First-principles data

At the r2SCAN+rVV10 level, the reaction Hf-O + H2S → Hf-SH + H-O of one molecule with one Hf-O bond in glassy HfSiO4 (once reacted, at one 1.97-Å bond, selected as giving a low product energy, whose attacked Hf carries 6 O and whose leaving O carries 2 Hf set at 107° to the bond) (remark: a learned potential made the glass; other bonds change too; the attacked bond doesn't fully break) shows a distance of the departing oxygen atom from the attacked hafnium atom of 2.12 Å, a distance of the molecule's sulfur atom from the attacked hafnium atom of 2.95 Å, a r(S_mol···H_transferred) of 4.07 Å and a distance d(O–H) between the leaving and transferred atoms of 0.97 Å.